Calculated properties

rev-vdW-DF2 predicts that SiF$_3$I(a) → SiF$_3$(a) + I(a) on the Si-terminated (110) face of Mo$_5$Si$_3$ has a Si-I bond length in the transition state (breaking bond) of 2.70 Å, an abs(ν$_{imag}$) at the TS, rigid slab of 71 cm-1, a net adsorbate charge at the transition state from Bader analysis of -0.19 e and a ZPE correction to E$_a$,fwd of -0.02 eV. rev-vdW-DF2 gives the surface reaction SiBr$_3$I_ads → SiBr$_3$_ads + I_ads on tetragonal MoSi$_2$(110) terminated by both Mo and Si atoms (remark: the barrier may be too low, as DFT didn't follow the whole path) a Si-I bond length in the transition state (breaking bond) of 3.91 Å, an abs(ν$_{imag}$) at the TS, rigid slab of 26 cm-1, a net adsorbate charge at the transition state from Bader analysis of -0.81 e and a ZPE correction to E$_a$,fwd of 0.00 eV. rev-vdW-DF2 gives the WSi$_2$(112) surface reaction SiH$_2$I$_2$* → SiH$_2$I* + I* (tetragonal structure, Si-terminated slab, 5.6 at./nm² of preadsorbed I) (1.24 nm² cell) (remark: the layer has a lower arrangement that the search missed; the surface itself rearranges; the layer rearranges into a higher form than its reference, and a lower one may exist; may include a further rebuilding of the surface) a Si-I bond length in the transition state (breaking bond) of 2.82 Å, an abs(ν$_{imag}$) at the TS, rigid slab of 190 cm-1, a net adsorbate charge at the transition state from Bader analysis of -0.12 e and a ZPE correction to E$_a$,fwd of -0.04 eV. rev-vdW-DF2 gives I transfer from adsorbed SiClI$_2$ to the Ni/Si-terminated NiSi(010) surface (unit cell with b < a < c) to give SiClI* and I* (remark: the barrier may be too low, as DFT didn't follow the whole path) a Si-I bond length in the transition state (breaking bond) of 3.15 Å, an abs(ν$_{imag}$) at the TS, rigid slab of 13 cm-1, a net adsorbate charge at the transition state from Bader analysis of -0.55 e and a ZPE correction to E$_a$,fwd of -0.03 eV.